Computed values

We ran r²SCAN on r²SCAN+rVV10 geometries on one NH3 molecule in GeS2 in the amorphous state (remark: not checked against measurements; a learned potential made the glass; in some cells one of the path's saddles is unconfirmed, so the barrier may be too low, or a lower path may be missing, or the barrier is only a lower bound for its path, or the top is approximate, as no saddle converged) and found that its barrier to permeation (highest point of the easiest path through the glass, relative to the free gas, median over 5 cells) is 0.20 eV and its barrier to diffusion (highest point of the easiest path through the glass, relative to the lowest site, median over 5 cells) is 1.10 eV.